DFT results

According to r²SCAN, ScNb₂Si₂ (I4/mmm) has an E_f of -0.62 eV/atom.